First-principles data

| Formula | Space group | Case | Method | Local magnetic moment of the Co defect atom along the cell's [μB] |
|---|---|---|---|---|
| cobalt monosilicide | P213 | Co interstitial (Co(i)) | RPBE | 0.68 |